Computed values

| compound | symmetry | functional | average volume per atom [Å³ per atom] |
|---|---|---|---|
| OsI2Cl8 | C2/m | r2SCAN+rVV10 | 29 |